First-principles data

DFT (PBEsol) predicts that CoNiB2 (space group Amm2) has a density of states within about 0.2 eV of the Fermi level of 0.512 states/eV per atom and a mean Fermi velocity of 3.303 10⁵ m/s. DFT (PBEsol) predicts that Na2LaYSe4 (space group P2/m) has a mean distance from the Y site to its 6 nearest neighbours of 2.870 Å. r2SCAN meta-GGA gives Ni5GaP (space group P4/mmm) (-1% biaxial strain in the (100) plane) a density of states within about 0.2 eV of the Fermi level of 0.166 states/eV per atom, an energy relative to the unstrained cell of 2.350 meV/atom and a mean in-plane stress, positive in tension of -3.382 GPa. r2SCAN meta-GGA gives RuSn2 (space group P4/mmm) a bulk modulus of 109 GPa. r2SCAN meta-GGA gives Y2Pd2O5 (space group P42/m) an elastic Debye temperature of 386.7 K. PET-MAD-S 1.6 (machine-learned potential) predicts that Sc3CoGa3Ge2 (space group P-62m) (+0.75% uniaxial strain along [1-100]) has a volume of 16.7 Å³ per atom. DFT (PBEsol) gives Nb4Mn4Ni4Zn3Ga (space group P-43m) a formation energy of -0.09 eV per atom. PBEsol+D3(BJ) predicts that H3PSe4 (space group Cm) has a hole mass (harmonic mean over directions) of 1.206 m_e. PET-MAD-S 1.6 (machine-learned potential) predicts that Sn4SeS3 (space group Pm) has a volume of 25.8 Å³ per atom. HSE06 hybrid DFT predicts that LaRu2Zn2C (space group P4/mmm) (remark: without LO-TO splitting) has a highest zone-center phonon of 458 cm⁻¹. HSEsol gives Zr3Br2Cl4 (space group P3m1) a theoretical smallest direct gap of 1.950 eV. rSCAN gives Ru4Si3Ge (space group R3) (remark: doubtful: the gap is so narrow that the bands may be inverted) a hole mass (harmonic mean over directions) of 1.275 m_e. DFT (PBEsol) predicts that CuAu-ordered Ga2PAs (space group P-4m2) (under biaxial strain of -2% in the (001) plane) (remark: doubtful: the k-mesh, or the interpolation on it, may be too coarse) has a mean electronic relative permittivity of 11.96. AM05 gives MgHg4S4Se (space group Imm2) (remark: doubtful: the gap is so narrow that the bands may be crossed or inverted) a theoretical smallest direct gap of 0.083 eV. TASK predicts that sodium yttrium chloride (Na3YCl6) (space group R-3) has a theoretical smallest direct gap of 7.139 eV. SCAN+rVV10 predicts that HSbS2 (space group C2/m) has a formation energy of -0.26 eV per atom. r2SCAN+D3(BJ) gives HfSnTe4 (space group C2/m) a density of 6.886 g/cm³, a mean distance to the nearest neighbour of 2.892 Å, a lattice constant a of 13.68 Å, a lattice constant b of 3.957 Å, a lattice constant c of 7.274 Å and a β of the conventional cell of 98.42 °. rVV10 gives IrZrTe4 (space group P2/m) a density of states within about 0.2 eV of the Fermi level of 0.513 states/eV per atom, a shear modulus (Hill average) of 11.46 GPa, a Young's modulus (Hill average) of 30.71 GPa, a Poisson's ratio (Hill average) of 0.339, a longitudinal speed of sound in a polycrystal of 2.490 km/s and a transverse speed of sound in a polycrystal of 1.228 km/s. r2SCAN meta-GGA predicts that Rb2AgCl (space group Cmcm) (remark: without LO-TO splitting) has a highest zone-center phonon of 143 cm⁻¹. PBEsol+D3(BJ) predicts that Cs5AgAs2 (space group R-3m) has a volume of 36.0 Å³ per atom. MACE-MPA-0 (machine-learned potential) gives Ti3Mo2Ru5 (space group P4/mmm) (remark: without LO-TO splitting) a highest zone-center phonon of 331 cm⁻¹. GW (G0W0@HSE06) predicts that TlNbF8 (space group Amm2) (in the unit cell of ScNbF8) has a theoretical smallest direct gap of 6.395 eV. DFT (PBEsol) predicts that HfNi4Li (space group F-43m) has a Poisson's ratio (Hill average) of 0.292, a longitudinal speed of sound in a polycrystal of 5.442 km/s, a transverse speed of sound in a polycrystal of 2.949 km/s and an elastic Debye temperature of 424.1 K. WC gives Sn5Se5S (space group Cm) a density of states within about 0.4 eV of the Fermi level of 0.395 states/eV per atom. PET-OMat-S (machine-learned potential) predicts that AuMnS2 (space group P2/c) has a formation energy of -0.38 eV per atom. MACE-MPA-0 (machine-learned potential) predicts that Ti3RuCoCu (space group I4/mmm) (ordering with I4/mmm symmetry, 100% of pairs unlike) has a bulk modulus of 151 GPa. HSE06+D3(BJ) gives C9H9ClO3 (space group P2_1) (under 2 GPa pressure) (remark: doubtful) an electron effective mass of 4.04 electron masses. HSE06 hybrid DFT gives ZrSiS4 (space group I4_1/a) a volume of 18.6 Å³ per atom. SevenNet-0 (machine-learned potential) gives ScPt2Ga7 (space group I4/mmm) (under biaxial strain of -2.4% in the (110) plane) an energy relative to the unstrained cell of 3.136 meV/atom and a mean in-plane stress, positive in tension of -1.066 GPa. DFT (PBEsol) predicts that Ge2SeTe (space group Cm) has a volume of 24.0 Å³ per atom. PET-OMat-S (machine-learned potential) predicts that CuCoRhF6 (space group P312) has a shear modulus (Hill average) of 12.73 GPa, a Young's modulus (Hill average) of 35.81 GPa, an elastic constant C11 of 102.0 GPa, an elastic constant C12 of 65.88 GPa, an elastic constant C13 of 50.70 GPa and an elastic constant C33 of 64.31 GPa. SevenNet-0 (machine-learned potential) predicts that Ti5MoFe6 (space group Immm) (under uniaxial strain of +3.6% in the [100] direction) (remark: doubtful: it relaxed to a cell whose proportions differ from the given one's by over 8%) has an energy relative to the unstrained cell of 6.993 meV/atom and a uniaxial stress, positive in tension of 5.647 GPa.